First-principles data

Within r²SCAN+rVV10//rev-vdW-DF2, CCN* → CN* + C* on Al/Ni-terminated NiAl(110) (remark: not checked against measurements) is found to have an energy change of the surface reaction, each species adsorbed on its own of -0.47 eV.
Within rev-vdW-DF2//r²SCAN+rVV10, the reaction Mo(CO)6 → Mo(CO)5* + CO at a full inhibitor layer of hexanethiol (bound by HexSH + OH* → C6H13S* + H2O; 4.5 per nm²), less one molecule per cell, on amorphous Al2O3 with 7.2 OH/nm² (1.11 nm² supercell) (remark: not checked against measurements; one patch of a glass that a learned potential made; the slab has a lower form) is found to have an overall reaction energy, separated reactants to separated products of 1.25 eV.
HCN_ads → CH_ads + N_ads on silicon-terminated tetragonal WSi2(112) was studied in r²SCAN+rVV10//rev-vdW-DF2 (remark: not checked against measurements; the surface itself rearranges), where its energy change of the surface reaction, each species adsorbed on its own equals -1.05 eV.
The reaction O-H* + Ru(dmbd)(CO)3 → O-Ru(CO)3(dmbd·H)* (Ru(dmbd)(CO)3 = tricarbonyl(2,3-dimethylbutadiene)ruthenium) on wz-CoO(0001) with 5.7 bridging OH nm⁻², as a model of the native oxide on cobalt (1.40 nm² supercell) was studied in rev-vdW-DF2//r²SCAN+rVV10 (remark: not checked against measurements; this method nearly closes the oxide's gap), where its reaction energy with the products still adsorbed and the surface annealed, referenced to the separated reactants equals -0.46 eV.
Within RPBE//rev-vdW-DF2, the elementary step SiHOCH(CH2N(CH3)2)(CH3)* → dmap* + SiH* on NiSi(111) with Ni/Si termination (dmap: 1-dimethylamino-2-propoxide) (remark: not checked against measurements; the surface itself rearranges) is found to have an energy change of the surface reaction, each species adsorbed on its own of -1.19 eV.
Within RPBE//rev-vdW-DF2, the reaction Al(hfac)* → Al* + hfac* on Rh(211) (hfac: hexafluoroacetylacetonate) (remark: this method puts whole depositions too far uphill) is found to have an energy change of the surface reaction, each species adsorbed on its own of 1.49 eV.
Within RPBE//rev-vdW-DF2, the reaction Al(C2H5)(Cp)* → Al(Cp)* + C2H5* on Al/Sc-terminated Al3Sc(111) (remark: this method puts whole depositions too far uphill) is found to have an energy change of the surface reaction, each species adsorbed on its own of -0.33 eV.
Within r²SCAN+rVV10//rev-vdW-DF2, the reaction SiClI2* → SiClI* + I* on Si-terminated ZrSi2(021) (axes c < a < b) (remark: not checked against measurements) is found to have an energy change of the surface reaction, each species adsorbed on its own of -1.05 eV.
Within rev-vdW-DF2, SiHCH3(a) → SiCH3(a) + H(a) on the (110) face of CsCl-prototype RuSi terminated by both Ru and Si (remark: not checked against measurements) is found to have an energy change of the surface reaction, each species adsorbed on its own of 0.04 eV.
Within rev-vdW-DF2//r²SCAN+rVV10, the reaction [CH3O3S]* + Hf(NMe2)4 → NMe2* + [CH3O3S]Hf(NMe2)3* (Hf(NMe2)4 = tetrakis(dimethylamido)hafnium) at a full inhibitor layer of methanesulfonic acid (bound by MeSO3H → CH3SO3* + ½ H2; 6.1 per nm²), less one molecule per cell, on W(110) (clean surface) (1.48 nm² supercell) (remark: not checked against measurements) is found to have an energy of the adsorbed products relative to the separated reactants of 1.01 eV.
Within PBE0-D3(BJ) on r²SCAN+rVV10 geometries, the reaction Si-O + H2O → Si-OH + H-O of one molecule with one Si-O bond in amorphous porous organosilicate (SiCOH) with a 2:3 molar ratio of methyl groups to silicon (Si27C18O45H54 structural model) (for one representative 1.62 Å Si–O bond, attacked Si coordinated by 3 O and 1 C, leaving O by 2 Si, Si–O–Si angle 141°) (remark: the same calculation in r2SCAN+rVV10 missed its lab check on reaction energies; the glass is a bond-switching model) is found to have a Δ_rE relative to the infinitely separated molecule and glass, negative if exoergic of 0.23 eV.
The reaction Hf(NMe2)4 → Hf(NMe2)3* + NMe2* (Hf(NMe2)4 = tetrakis(dimethylamido)hafnium) on amorphous InGaZnO4 with 6.9 OH/nm² (1.16 nm² supercell) was studied in HSE06-D3(BJ)//r²SCAN+rVV10 (remark: not checked against measurements; one patch of a glass that a learned potential made; the slab has a lower form), where its energy of the adsorbed products relative to the separated reactants equals -1.80 eV.
Within optB88-vdW//r²SCAN+rVV10, the reaction EtOH → C2H5O* + H* (by C-H scission; EtOH = ethanol) on Co(0001) (clean surface) (0.84 nm² supercell) (remark: not checked against measurements) is found to have an energy of the adsorbed products relative to the separated reactants of -0.42 eV.
The reaction CH3* + H* → CH4(g) (recombinative desorption) at neighbouring atoms of two dimers in one row (Si-CH3 and Ge-H) on otherwise bare Si(001)-(2×1) (2.36 nm² surface cell) was studied in rev-vdW-DF2//r²SCAN+rVV10 (remark: not checked against measurements), where its ΔE to the non-interacting products (reaction energy) equals 0.84 eV, its energy change of reaction up to the adsorbed products equals 0.68 eV and its ΔE_des of the gaseous product equals 0.16 eV.
the dissociation of adsorbed SiIOCH3 into adsorbed CH3O and SiI on the Si-terminated NbSi2(10-12) surface was studied in optB88-vdW//rev-vdW-DF2 (remark: not checked against measurements; the surface itself rearranges; a pose with a barely broken bond is lower), where its energy change of the surface reaction, each species adsorbed on its own equals -0.64 eV.
Within rev-vdW-DF2 on r²SCAN+rVV10 geometries, the reaction Si-CH3 + H2O → Si-OH + CH4 of one molecule with one Si-CH3 bond in organosilicate glass (SiCOH) with CH3/Si = 1 (Si22C22O33H66 model) (for one 1.84 Å Si–C bond selected for low transition-state energy, attacked Si coordinated by 3 O and 1 C, leaving C by 3 H and 1 Si, at 111°, 111° and 112° to the breaking bond) (remark: the same calculation in r2SCAN+rVV10 missed its lab check on reaction energies; the glass is a bond-switching model) is found to have an energy of reaction (referenced to the free gas and pristine glass, with the byproduct desorbed to the gas phase, negative when favorable) of -1.18 eV.
bond cleavage in (CH3)3CNH2* yielding (CH3)3CNH* + H* on ε-TaN(10-11) terminated by N atoms was studied in rev-vdW-DF2 (remark: not checked against measurements), where its energy change of the surface reaction, each species adsorbed on its own equals -1.09 eV.
the elementary step SiCl3I* → SiCl3* + I* on the Si-terminated (210) surface of HfSi (cell with b < c < a) was studied in optB88-vdW//rev-vdW-DF2 (remark: not checked against measurements; an adsorbate has partly split), where its energy change of the surface reaction, each species adsorbed on its own equals -0.95 eV.
Within RPBE//rev-vdW-DF2, F atom transfer from adsorbed SiClF3 to the Si-terminated C54-TiSi2(111) surface, leaving SiClF2* (remark: not checked against measurements) is found to have an energy change of the surface reaction, each species adsorbed on its own of 0.03 eV.
Within RPBE//rev-vdW-DF2, scission of surface-bound CHCHO into surface-bound HCO and CH on Ir(211) (remark: not checked against measurements) is found to have an energy change of the surface reaction, each species adsorbed on its own of -0.48 eV.
Within rev-vdW-DF2, the decomposition of surface-bound CH3C(O)NCH2 to surface-bound CH3C(O)NCH and hydrogen adatom on Ru(0001) (remark: not checked against measurements) is found to have an energy change of the surface reaction, each species adsorbed on its own of -0.03 eV.
The etch step (*Si)2(*SiBr)SiBr → (*Si)2SiBr2 + *Si (Br moving from its neighbour; once the site has reacted with 1 Br2) on bare Si(100) with tilted surface dimers in a p(2×2) arrangement (1.18 nm² surface cell) was studied in RPBE//r²SCAN+rVV10 (remark: not checked against measurements; other bonds change too), where its reaction energy (to the product, at the best site found) equals 2.44 eV.
The reaction O-H* + HfCp2Cl2 → O-Hf(C5H5)2Cl* + HCl (HfCp2Cl2 = dichlorobis(cyclopentadienyl)hafnium) at a full inhibitor layer of bis(dimethylamino)dimethylsilane (bound by SiMe2(NMe2)2 + H* → SiC4H12N* + C2H7N; 2.1 per nm²) on amorphous SiO2 with 4.1 OH/nm² (1.45 nm² supercell) was studied in r²SCAN+rVV10 (remark: not checked against measurements; one patch of a glass that a learned potential made; the slab has a lower form), where its energy of the adsorbed products relative to the separated reactants equals 0.83 eV and its overall reaction energy, separated reactants to separated products equals 1.08 eV.
The reaction N-H* + MoCl5 → N-MoCl4* + HCl at a full inhibitor layer of 2,2,6,6-tetramethyl-3,5-heptanedione (enol) (bound by Hthd + NH2* → C11H19O2* + NH3; 1.7 per nm²) on NH2/NH-terminated amorphous Si3N4 (4.3 NH2/nm², 4.3 NH/nm²) (1.16 nm² supercell) was studied in r²SCAN+rVV10 (remark: not checked against measurements; its edge-sharing tetrahedra may be unusually reactive; one patch of a glass that a learned potential made; the by-product is still bonded; the slab has a lower form), where its reaction energy to the intermediate prior to byproduct loss, referenced to infinitely separated reactants equals 0.82 eV.